Simulation summary

Within r2SCAN, MoWV [C2/m, #12] is found to have an interband part of Im ε(ω) at a photon energy of 0.5 eV of 56, an interband part of Im ε(ω) at a photon energy of 0.75 eV of 47, an interband part of Im ε(ω) at a photon energy of 1 eV of 40, an interband part of Im ε(ω) at a photon energy of 1.25 eV of 38, an interband part of Im ε(ω) at a photon energy of 1.5 eV of 31 and an interband part of Im ε(ω) at a photon energy of 2 eV of 25.
Within r2SCAN, Ir3Ni [I4/mmm, #139] is found to have an interband part of Im ε(ω) at a photon energy of 3 eV of 18 and an interband part of Im ε(ω) at a photon energy of 5 eV of 7.1.
La2Pd3Si [Fmmm] was studied in r2SCAN, where its interband part of Im ε(ω) at a photon energy of 0.5 eV equals 66, its interband part of Im ε(ω) at a photon energy of 0.75 eV equals 51, its interband part of Im ε(ω) at a photon energy of 1 eV equals 38, its interband part of Im ε(ω) at a photon energy of 1.25 eV equals 29, its interband part of Im ε(ω) at a photon energy of 1.5 eV equals 21 and its interband part of Im ε(ω) at a photon energy of 2 eV equals 12.
Within r2SCAN, NiCoSi4 [R-3m, #166] is found to have an interband part of Im ε(ω) at a photon energy of 0.5 eV of 15, an interband part of Im ε(ω) at a photon energy of 0.75 eV of 26, an interband part of Im ε(ω) at a photon energy of 1 eV of 8.2, an interband part of Im ε(ω) at a photon energy of 1.25 eV of 5.7, an interband part of Im ε(ω) at a photon energy of 1.5 eV of 5.5 and an interband part of Im ε(ω) at a photon energy of 2 eV of 6.7.
Zr2Y3Sb3 [P63/mcm, #193] was studied in r2SCAN+rVV10, where its interband part of Im ε(ω) at a photon energy of 0.5 eV equals 36, its interband part of Im ε(ω) at a photon energy of 0.75 eV equals 24, its interband part of Im ε(ω) at a photon energy of 1 eV equals 23, its interband part of Im ε(ω) at a photon energy of 1.25 eV equals 22, its interband part of Im ε(ω) at a photon energy of 1.5 eV equals 19 and its interband part of Im ε(ω) at a photon energy of 2 eV equals 14.
Within r2SCAN, In2Ru3La12 [I4/mmm, #139] is found to have an interband part of Im ε(ω) at a photon energy of 3 eV of 13 and an interband part of Im ε(ω) at a photon energy of 5 eV of 4.7.
Within r2SCAN, ScMgCu2 [P4/mmm] is found to have an interband part of Im ε(ω) at a photon energy of 0.5 eV of 56, an interband part of Im ε(ω) at a photon energy of 0.75 eV of 34, an interband part of Im ε(ω) at a photon energy of 1 eV of 15, an interband part of Im ε(ω) at a photon energy of 1.25 eV of 14, an interband part of Im ε(ω) at a photon energy of 1.5 eV of 12 and an interband part of Im ε(ω) at a photon energy of 2 eV of 15.
Sc2Sn [P63/mmc] was studied in r2SCAN, where its interband part of Im ε(ω) at a photon energy of 0.5 eV equals 26, its interband part of Im ε(ω) at a photon energy of 0.75 eV equals 30, its interband part of Im ε(ω) at a photon energy of 1 eV equals 19, its interband part of Im ε(ω) at a photon energy of 1.25 eV equals 17, its interband part of Im ε(ω) at a photon energy of 1.5 eV equals 18 and its interband part of Im ε(ω) at a photon energy of 2 eV equals 18.
Sn2GaMg [P4/mmm, #123] was studied in r2SCAN, where its interband part of Im ε(ω) at a photon energy of 3 eV equals 10 and its interband part of Im ε(ω) at a photon energy of 5 eV equals 1.6.
Within r2SCAN, Pt5Pd5Ti2 [C2/m, #12] is found to have an interband part of Im ε(ω) at a photon energy of 3 eV of 21 and an interband part of Im ε(ω) at a photon energy of 5 eV of 5.6.
BiGaIn [I4mm, #107] was studied in r2SCAN+rVV10, where its interband part of Im ε(ω) at a photon energy of 0.5 eV equals 52, its interband part of Im ε(ω) at a photon energy of 0.75 eV equals 44, its interband part of Im ε(ω) at a photon energy of 1 eV equals 76, its interband part of Im ε(ω) at a photon energy of 1.25 eV equals 70, its interband part of Im ε(ω) at a photon energy of 1.5 eV equals 49 and its interband part of Im ε(ω) at a photon energy of 2 eV equals 34.
RhNi2Ca2Ge2 [Pmma, #51] was studied in r2SCAN, where its interband part of Im ε(ω) at a photon energy of 0.5 eV equals 44, its interband part of Im ε(ω) at a photon energy of 0.75 eV equals 43, its interband part of Im ε(ω) at a photon energy of 1 eV equals 45, its interband part of Im ε(ω) at a photon energy of 1.25 eV equals 36, its interband part of Im ε(ω) at a photon energy of 1.5 eV equals 24 and its interband part of Im ε(ω) at a photon energy of 2 eV equals 15.